compound  space group  case  theory  remark  work function [eV]
rhodium palladium arsenide (RhPdAs)  P4/nmm  (100) surface plane, 9.6 Å thick  HISS  -  4.91
hafnium rhodium silicide (HfRhSi)  -  (100) slab, ~13 Å thick  MS-PBEl  -  2.90
TiNb intermetallic  Pm-3m  (110) surface plane, 4.6 Å thick  HSE06  -  4.44
TaPtS₂Se₂  Cm  isolated sheet, 4-layer-thick film  HSE06+D3(BJ)  doubtful  4.72
CoNi intermetallic  P-3m1  (10-11) surface plane, 6.2 Å thick  PBEsol  -  4.74
aluminum silicide (Al₅Si)  P-62m  (10-10) surface plane, 16.9 Å thick  HSE12s  -  4.12
titanium rhodium nitride (Ti₂RhN)  R-3m  (11-20) surface plane, 4.4 Å thick  HSE06  -  3.58
NbRh₂Zn intermetallic  I4/mmm  (100) surface plane, 6.1 Å thick  optB88-vdW  -  4.78
Ti₆NO  P-31c  (10-11) surface plane, 8.0 Å thick  r2SCAN+D3(BJ)  -  3.22
Ce2Ni2Sn  Immm  (010) surface, 11.5 Å film  r2SCAN  doubtful  3.94
HfAuN  -  (010) film, about 10 Å thick (on the ordered crystal's own axes), with Ag for the outermost Au  HISS  -  3.43
Y3Ni2AuIn3  P-62m  (10-10) surface, 6.5 Å film  r2SCAN  -  3.33
PtNi₃Cu₂Al₄ intermetallic  P3m1  (11-20) surface plane, 4.0 Å thick  LDA  -  4.66
Y₅Sn₃ intermetallic  I4/mcm  (100) surface plane, 11.9 Å thick  LDA  -  3.77
SrMgAl₄ intermetallic  P6/mmm  (10-10) surface plane, 4.0 Å thick  optB88-vdW  -  4.65
TaRu3  -  (0001) film, about 9 Å thick, with Rh for the outermost Ru  v2-sregTM  -  4.51